Calculated properties

Ta3WS6 (space group R3), +0.8% uniaxial strain along [11-20] by HSE06 → density of states within about 0.2 eV of the Fermi energy 0.413 states/eV per atom
ordered PbS0.8Se0.2 (space group I4/m) by MGGAC → hole effective mass (harmonic mean over directions) 0.138 m_e
ordered CdS0.75Te0.125Se0.125 (space group Pm) by r²SCAN → lowest photon energy hν with α ≥ 10 μm⁻¹ 3.057 eV, spectral reflectance at 589 nm 20.16 %, n at 589 nm 2.592, optical extinction coefficient at a wavelength of 589 nm 0.291, n at 193 nm 2.172, optical extinction coefficient at a wavelength of 193 nm 1.477
WNb2VSe8 (space group Pmm2) by HSE06+D3(BJ) (remark: doubtful: the cells may be in different spin or electronic states, so their differences needn't come from the stated change) → density of states within about 0.4 eV of the Fermi energy 0.139 states/eV per atom
NiRh2Cs2S4 (space group Cm) by GGA-PBEsol → mean atomic volume 24.5 Å³ per atom
Hf2ScN3 (space group P-3m1) by GGA-PBEsol → formation energy per atom -2.00 eV/atom
ZrNi2Cd5 (space group I4/mmm) by SOGGA → mean atomic volume 17.2 Å³ per atom
C8H8N2O2 (space group C2/c), pressurized to 3 GPa by rVV10 → frequency of the lowest Γ-point optical mode (negative values denote imaginary frequencies) 91.27 cm^-1